First-principles data

monoclinic Au2 La2 Ni1 (C2/m, #12) | PET-OMat-S (machine-learned potential) | B$_{0}$: 67 GPa
Mg6Pt5Ag (P2/m), (001) surface, 13.7 Å film | HSE06 hybrid DFT | calculated E$_{gap}$: 0.00 eV